DFT results

compound; space group; system; method; remark; result
alpha-aluminum oxide; -; Cd dopant on an Al site (CdAl), most stable configuration of each charge state; HSE06; not checked against measurements; "lowest of the three principal elastic dipole components, charge -1, Fermi level pinned to the VBM (positive = lattice dilation) 10.6 eV; intermediate principal value of the elastic dipole tensor (positive = expansive) for charge state -1, Fermi level at the VBM 25.0 eV; highest elastic dipole principal value for the defect with charge -1, Fermi level at the top of the valence band (expansion positive) 25.0 eV"
gas-phase reaction Al(NEt2)3 + NH3 → Al(NH2)(NEt2)2 + HNEt2; -; -; PBE0-D3(BJ); not checked against measurements; "reaction enthalpy at 298 K -5.8 kJ mol⁻¹; reaction entropy change at 298 K, 1 bar 55 J/(mol K)"
amorphous ternary oxide containing indium and gallium in a mole ratio of 1 to 2; -; "O atom (bonded to 3 Ga; 3.16 Å from the defect) at an O vacancy (charge 0; the missing O was bonded to 1 In and 2 Ga; nearest metals Ga at 1.6 Å, Ga at 1.8 Å, In at 2.2 Å, Ga at 3.2 Å and Ga at 3.5 Å)"; LAK on r2SCAN geometries; "such values missed their lab check; a learned potential made the glass"; ¹⁷O C_Q 4.23 MHz
Σ5 (110)/(7-10)[001] asymmetric tilt grain boundary in diamond-cubic Si; -; -; PBEsol; from thin grains and few k-points, so it can be tenths of an eV off; "highest occupied level relative to the bulk VBM -0.06 eV; lowest unoccupied state relative to the bulk CB minimum 0.12 eV"
the sublimation 1/2 Cu2(C10H21N2)2(s) → CuC10H21N2(g) (C10H21N2 has SMILES CCC(C)N=C(C)[N-]C(C)CC); -; molecular crystal, space group C2/c, 2 formula units per primitive cell, an ordered model of a disordered crystal; r2SCAN+rVV10//rev-vdW-DF2; "the same calculation in rev-vdW-DF2 missed its lab check on differences between like compounds; the crystal's structure is less sure, from a coarse mesh"; "energy of sublimation in the static-lattice approximation 312.8 kJ mol⁻¹; ΔH_sub(298 K) 307.1 kJ mol⁻¹"
freestanding ZnO thin film with (10-10) orientation and 6 cation layers derived from the wurtzite structure (P63mc); -; 2×1 surface unit cell, area 34 Å², NH₃ adsorbed on both sides, 2 on each; r2SCAN on r2SCAN+rVV10 geometries; not checked against measurements; "E_surf (mean of both faces, relative to the crystal and free NH3 at 0 K) 0.13 J/m²; energy relative to bulk wurtzite (P63mc) and isolated NH₃ at 0 K 21.9 meV per cation; integral adsorption energy per NH₃, starting from the uncovered film (negative for exothermic uptake) -1.040 eV"
tantalum hemicarbide (Ta₂C); #164; Mo diffusing interstitially; RPBE on r2SCAN geometries; not checked against measurements; "migration energy in the (001) plane 2.73 eV; upper bound on the barrier to 3D long-range migration, Em 3.41 eV; highest saddle-point energy along the Mo diffusion path relative to bulk Mo 9.90 eV"
4H-silicon carbide; #186; pair made of a Cl dopant on a C site and a missing C atom (ClC–VC), at two h-type C lattice sites, spin moment 1 μB in the 0 charge state and 0 μB in the -1 charge state; r2SCAN; such values missed their lab check; emission FWHM at 0 K for hole capture in charge state -1 0.47 eV
gas-phase ion-pair formation e⁻ + LaCl2(OiPr) → LaCl(OiPr)⁺ + Cl⁻ + e⁻; -; -; ωB97M-V//ωB97X-D3(BJ); not checked against measurements; 0 K thermochemical threshold energy 6.95 eV
an isolated pair of neutral Si and Sn atoms; -; lowest electronic state found, classical scattering by the repulsive part of the potential, Si striking Sn at rest, by laboratory energy; scalar-relativistic r2SCAN; "not checked against measurements; the basis may hold a barely bound electron too tightly"; cross-section for nuclear stopping at an energy of 3710 eV 670 eV Å²
a-SiO₂ with an OH site density of 4.1 sites/nm²; -; "reaction O-H* + Hf(MeCp)2Me2 → O-Hf(MeCp)2Me* + CH4 (Hf(MeCp)2Me2 = dimethylbis(methylcyclopentadienyl)hafnium) at a full inhibitor layer of (dimethylamino)trimethylsilane (bound by SiMe3(NMe2) + H* → SiC3H9* + C2H7N; 2.8 per nm²), 1.45 nm² surface unit cell"; HSE06-D3(BJ)//r2SCAN+rVV10; "not checked against measurements; from a constrained structure, not a true saddle; one patch of a glass that a learned potential made; the slab has a lower form"; "transition-state energy relative to the separated reactants 1.77 eV; activation energy from the adsorbed state 2.49 eV; ΔETS, inhibited minus uninhibited surface, each at its best site 2.36 eV"
the Σ5 (210)[001] symmetric tilt grain boundary in C11b WSi2; -; -; RPBE; not checked against measurements; W_sep (work of separation) 3.02 J/m²
H_i defect in amorphous In-Ga-Zn oxide, cation ratio In:Ga:Zn = 1:3:6; -; average of all samples; HISS + transition-state theory with r2SCAN prefactors; "a learned potential made the glass; the activation energy is too high, to judge by measurements"; "log10 of the effective defect diffusivity in cm²/s at 100 °C, Fermi level at the conduction band minimum, including trapping at charge -1 -20.3; log10 of the effective defect diffusivity in cm²/s at 200 °C, Fermi level at the conduction band minimum, including trapping at charge -1 -16.3; log10 of the effective defect diffusivity in cm²/s at 300 °C, Fermi level at the conduction band minimum, including trapping at charge -1 -13.6; log10 of the effective defect diffusivity in cm²/s at 400 °C, Fermi level at the conduction band minimum, including trapping at charge -1 -11.8"
0.25 ML O(hcp)/Ru(0001)-(2×2); -; "surface Ru atom (bonded to 9 Ru, and to O of the adsorbate; 1.2 Å below the adsorbate-free surface's top heavy atom; one of 3 alike) beside reacted MeSO3H (split into CH3O3S (on Ru) and H (on O)), surface coverage 0.99 nm⁻²"; RPBE ΔSCF on r2SCAN+rVV10 geometries; "its lab check passed, but had no case like this; other products may be lower"; "binding energy Eb of the ruthenium 3d5/2 level with respect to the Fermi energy after calibration to one experimental line 279.91 eV; Ru 3d5/2 chemical shift referenced to the substrate's own Ru 3d5/2 line -0.08 eV"
gaseous c-C4H7F; -; name: fluorocyclobutane; binary-encounter-Bethe (BEB) theory on Hartree-Fock orbitals with an ωB97M-V threshold; not checked against measurements; "electron-impact TICS at 12 eV 0.152 Å²; electron-impact TICS at 15 eV 0.897 Å²; electron-impact TICS at 20 eV 2.81 Å²; electron-impact TICS at 30 eV 6.19 Å²; electron-impact TICS at 50 eV 9.38 Å²; electron-impact TICS at 70 eV 10.3 Å²"
O vacancy near the SiO₂/Si(001) interface (model 2); -; 1.4 Å into the amorphous SiO2 from interface 1, total charge 0, reaction: Si-Si + H2O → Si-OH + H-Si; r2SCAN+rVV10; "one path at one site in one model; the reactants have a lower arrangement; not checked against measurements"; relative energy of the initial state (zero: separated neutral site and H₂O gas molecule) -0.34 eV